{"formula": "CdV2O4(OH)2", "sg": "Pnma", "case": "double counting: following, kelvin: 600", "xc": "r2SCAN+DMFT at 600 K, paramagnetic", "paramagnet's largest lasting local moment along one axis by DMFT [μB]": 0.98}
{"formula": "AlAsO4", "sg": "P2/c", "case": "interstitial F", "xc": "r2SCAN, against HSE06's band edges", "defect's donor level, below the conduction-band bottom [eV]": 1.77, "defect's acceptor level, above the valence-band top [eV]": 2.90, "defect's deepest level, from the nearer band edge [eV]": 1.77}
{"formula": "rhombohedral Ni9Mg2Ca", "sg": "R-3m", "xc": "r2SCAN meta-GGA", "energy of formation [eV per atom]": -0.13}
{"formula": "tetragonal Ru2ScCa2", "sg": "I4/mmm", "xc": "r2SCAN meta-GGA", "volume [Å³ per atom]": 22.1}
{"formula": "cubic Sn7Pd16Sc6", "sg": "Fm-3m", "xc": "r2SCAN meta-GGA", "net moment [μB per atom]": 0.00}
{"formula": "monoclinic Au2AsP2", "sg": "C2/m", "xc": "r2SCAN meta-GGA", "density [g/cm³]": 8.78, "energy above competing phases [meV/atom]": -31, "cohesive energy [eV/atom]": 3.45}
{"formula": "Na2LaInPb4", "sg": "I4/mmm", "xc": "RPA on RPBE's orbitals, for r2SCAN+rVV10's lowest face", "surface energy by the RPA [J/m²]": 0.53}
{"formula": "Cs3CaH5", "sg": "Immm", "xc": "G0W0@r2SCAN (with r2SCAN's spin-orbit coupling added)", "calculated least direct gap by G0W0 with spin-orbit coupling [eV]": 4.88, "calculated excess of the least direct gap over the band gap by G0W0 with spin-orbit coupling [eV]": 0.00}
{"formula": "cubic Cu4VZr", "sg": "F-43m", "xc": "r2SCAN meta-GGA", "bulk modulus [GPa]": 146}
{"formula": "rhombohedral Al2Zn12Ni15As2", "sg": "R-3m", "xc": "r2SCAN meta-GGA", "energy of formation [eV per atom]": -0.28}
{"formula": "realgar (arsenic(II) sulfide)", "sg": "P2_1/c", "xc": "optB86b-vdW", "energy of formation [eV per atom]": -0.15, "expt.": "formation enthalpy = -36.4 kJ/mol for AsS (realgar (α), 298 K)"}
{"formula": "monoclinic GaScS3", "sg": "C2/c", "xc": "r2SCAN meta-GGA", "bulk modulus [GPa]": 73}
{"formula": "cubic K3Yb2P3O12", "sg": "Ia-3d", "xc": "r2SCAN meta-GGA", "remark": "the magnetic order is undecided", "largest atomic moment [μB]": 0.90, "magnetisation [T]": 0.00, "lead of parallel spins over the best other order [meV per magnetic atom]": -1}
{"formula": "trigonal TiPt3Ag2Se6", "sg": "P-3m1", "xc": "HSE06 hybrid DFT", "calculated least direct gap [eV]": 0.74}
{"formula": "rhombohedral Bi3Sr4F17", "sg": "R-3", "xc": "r2SCAN+rVV10", "bulk modulus [GPa]": 82}
{"formula": "orthorhombic ZrCa2O4", "sg": "Pbam", "xc": "r2SCAN meta-GGA", "shear modulus [GPa]": 74, "Young's modulus [GPa]": 187}